Simulation summary

At the r²SCAN+rVV10 level, CsIn2Sb3 (Pm) shows a shear modulus of 13 GPa and a Young's modulus of 34 GPa. According to r²SCAN+rVV10, the (001) face of orthorhombic Cs3Mg2ZnAs3 (cesium magnesium zinc arsenide) (Pmmn) has a semilocal ionisation energy of 1.33 eV and a semilocal electron affinity of 0.27 eV.